Computed values

We ran r2SCAN+rVV10 on Bi2IrO7 in P21/c and found that its mean atomic volume is 13.3 Å^3/atom.
When La2Pa2O7 in Fd-3m is calculated with r2SCAN, the calculated electronic band gap is 0.43 eV.
We ran r2SCANh on triclinic Li₂₁Mg₆Mn₅N₂₀ in P1 (remark: the magnetic order is undecided) and found that its net spin moment is 0.15 μ_B/atom.
When hexagonal RbLa₂C₆O₆N₆Cl in P6₃/m is calculated with r2SCAN+rVV10, the net spin moment is 0.00 μ_B/atom.